Simulation summary

At the DFT-PBEsol level, hexagonal InAl$_{2}$P$_{3}$ (P6$_{3}$22) (-3.6% equibiaxial strain in (10-10), other strain components zero) (remark: doubtful) shows a lowest q = 0 optical phonon frequency ν$_{opt}$ (minus sign if imaginary) of 74.03 1/cm.

At the SevenNet-0 (machine-learned potential) level, cubic In$_{3}$RuBa (Pm-3m) shows a polycrystalline longitudinal sound velocity of 3.635 km s⁻¹, an isotropic aggregate V$_{S}$ of 1.521 km s⁻¹ and a Θ$_{D}$ (elastic) of 166.8 K.

According to DFT-HSE06, rhombohedral Mg$_{3}$BeTeS$_{3}$ (R3m) (remark: without LO-TO splitting) has a top zone-centre optical mode of 482 1/cm.

At the DFT-PBEsol level, monoclinic TiTaSi$_{4}$ (Cm) shows an E$_{form}$ of -0.18 eV per atom.

At the mBEEF level, orthorhombic Al$_{2}$PAs (Pmc2$_{1}$) shows an average volume per atom of 21.6 Å3/atom.

According to DFT-HSE06, rhombohedral Mg$_{7}$S$_{3}$SeTe$_{3}$ (R3m) has an E$_{form}$ of -1.26 eV per atom.

According to DFT-PBEsol, trigonal PdNaRbC$_{2}$ (P3m1) (remark: doubtful) has a static relative permittivity of 13.7.

According to AM05, tetragonal RbIF (I4/mmm) has an average volume per atom of 31.0 Å3/atom.

According to AFQMC, B1 BaO has an average volume per atom of 21.2 Å3/atom.

According to WC, CdZn4SSe4 (I-4m2) (remark: without LO-TO splitting) has a top zone-centre optical mode of 305 1/cm.

At the DFT-PBEsol level, cubic Cu$_{2}$ScMg (Fm-3m) shows an incompressibility of 89 GPa.

According to DFT-HSE06, rhombohedral Cd$_{5}$STe$_{4}$ (R3m) has a lowest q = 0 optical phonon frequency ν$_{opt}$ (minus sign if imaginary) of 22.55 1/cm.

At the r2SCAN+SOC level, tetragonal Ag$_{2}$Zr$_{2}$Ca (I4/mmm) shows a mean density of states in a window of roughly ±0.2 eV centred on E$_{F}$ of 1.039 states/eV per atom.

At the HSE06+D3(BJ) level, HfSnSe4 (P-1) shows a calculated electronic band gap of 0.00 eV.

At the PET-OMAD-S (machine-learned potential) level, trigonal IrPbCsH$_{6}$ (P3m1) shows an average volume per atom of 15.4 Å3/atom.

According to r2SCAN+SOC, tetragonal W$_{3}$Nb$_{5}$ (P4/mmm) has a calculated electronic band gap of 0.00 eV.

According to DFT (LDA), tetragonal Sn$_{2}$Ru$_{2}$LaSc (P4mm) has a mean density of states in a window of roughly ±0.2 eV centred on E$_{F}$ of 0.605 states/eV per atom.

According to rVV10, monoclinic In$_{2}$TeSe (Cm) (remark: doubtful: it relaxed to a cell whose proportions differ from the given one's by over 8%) has a calculated electronic band gap of 0.36 eV.

According to DFT-PBEsol, Pt3Si2 (Cmcm) has an E$_{form}$ of -0.69 eV per atom.

According to GAM, Ba2Ca2SiGeTe8 (Pm) has a calculated direct band gap of 0.730 eV.

At the DFT-HSE06 level, monoclinic MoW$_{4}$Nb (C2/m) (+1.5% [010] uniaxial strain) shows a calculated electronic band gap of 0.00 eV.

At the rVV10 level, rhombohedral GaIn$_{3}$Se$_{4}$ (R3m) (under uniaxial strain of +1.6% in the [11-20] direction, other dimensions fixed) shows a calculated electronic band gap of 0.00 eV.

According to WC, tetragonal CdCaF$_{4}$ (I4$_{1}$/amd) has a Θ$_{D}$ (elastic) of 367.7 K.

According to WC, isokite (MgCaPO$_{4}$F) has an average volume per atom of 11.3 Å3/atom.